Calculated properties

Task: estimate the B2GP-PLYP-D3(BJ)//ωB97X-D3(BJ) result for ion-pair production in the gas phase (e + CF3OCF=CF2 → CF3OCCF2⁺ + F⁻ + e) (parent molecule: perfluoro(methyl vinyl ether)) (remark: not checked against measurements).
Answer: 0 K thermochemical threshold energy 10.75 eV

Q: What does PBE0-D3(BJ)//ωB97X-D3(BJ) give for the gas-phase dissociative ionization e⁻ + RuCl(OH) → RuCl⁺ + OH + 2 e⁻ (remark: not checked against measurements)?
A: The 0 K thermochemical threshold energy is 11.89 eV.

Task: estimate the r2SCAN-D4//ωB97X-D3(BJ) result for the gas-phase dissociative electron attachment e⁻ + Ti(NH2)(NMe2) → Ti(NH2) + NMe2⁻ (remark: not checked against measurements; a structure keeps a stray imaginary mode).
Answer: 0 K thermochemical threshold energy 3.09 eV

Task: estimate the ωB97M-V//ωB97X-D3(BJ) result for the gas-phase dissociative electron attachment e⁻ + InCpMe2 → InCpMe⁻ (rearranged) + CH3 (remark: not checked against measurements).
Answer: 0 K thermochemical threshold energy 0.74 eV

Q: What does CCSD(T)//ωB97X-D3(BJ) give for dissociative electron ionisation of isolated PH2(SH) (products: PH2, SH⁺, 2 e⁻) (remark: not checked against measurements)?
A: The 0 K thermochemical threshold energy is 13.09 eV.

Task: estimate the B2GP-PLYP-D3(BJ)//ωB97X-D3(BJ) result for the gas-phase dissociative electron attachment e⁻ + SiMe(NEt2) → Si(NEt2) + CH3⁻ (remark: not checked against measurements).
Answer: 0 K thermochemical threshold energy 3.04 eV

Q: What does CCSD(T)//ωB97X-D3(BJ) give for the gas-phase dissociative electron attachment e⁻ + CrCp → Cr + Cp⁻ (remark: not checked against measurements)?
A: The 0 K thermochemical threshold energy is 0.82 eV.

Task: estimate the r2SCAN-D4//ωB97X-D3(BJ) result for the gas-phase dissociative ionization e⁻ + C5Me5H → C5Me5⁺ + H + 2 e⁻ (parent molecule: pentamethylcyclopentadiene).
Answer: 0 K thermochemical threshold energy 9.66 eV

Task: estimate the CCSD(T)//ωB97X-D3(BJ) result for gas-phase dissociative attachment (e + V(SH)2 → SH + V(SH)⁻) (remark: not checked against measurements).
Answer: 0 K thermochemical threshold energy 2.44 eV

Task: estimate the ωB97M-V//ωB97X-D3(BJ) result for the gas-phase electron-impact dissociative ionization CoI3 + e⁻ → I⁺ + CoI2 + 2e⁻ (remark: not checked against measurements; unsure, as CCSD(T) disagrees; includes a large, rough spin-orbit shift).
Answer: 0 K thermochemical threshold energy 10.83 eV

Q: What does r2SCAN-D4//ωB97X-D3(BJ) give for dissociative ionization of gas-phase ZrF(OH)3 by electron impact to give Zr(OH)3⁺ + F + 2e⁻ (remark: not checked against measurements)?
A: The 0 K thermochemical threshold energy is 12.99 eV.

Q: What does PBE0-D3(BJ)//ωB97X-D3(BJ) give for dissociative electron ionisation of isolated CF3CF2CH3 (products: CH3CF2, CF3⁺, 2 e⁻) (parent molecule: 1,1,1,2,2-pentafluoropropane)?
A: The 0 K thermochemical threshold energy is 12.92 eV.

Q: What does ωB97M-V//ωB97X-D3(BJ) give for the gas-phase electron-impact dissociative ionization SiFBrI + e⁻ → Br⁺ + SiFI + 2e⁻ (remark: not checked against measurements)?
A: The 0 K thermochemical threshold energy is 13.67 eV.

Task: estimate the ωB97M-V//ωB97X-D3(BJ) result for the gas-phase DEA pathway from As(NCO)3 to the fragment anion NCO⁻ and its neutral counterpart As(NCO)2 (remark: not checked against measurements).
Answer: 0 K thermochemical threshold energy -0.24 eV

Q: What does ωB97M-V//ωB97X-D3(BJ) give for the gas-phase electron-impact dissociative ionization AlFCl + e⁻ → F⁺ + AlCl + 2e⁻ (remark: not checked against measurements)?
A: The 0 K thermochemical threshold energy is 21.86 eV.

Task: estimate the r2SCAN-D4//ωB97X-D3(BJ) result for the dissociative attachment process e + Al(SiH3)Cl → Cl⁻ + Al(SiH3) in the gas phase (remark: not checked against measurements).
Answer: 0 K thermochemical threshold energy 0.56 eV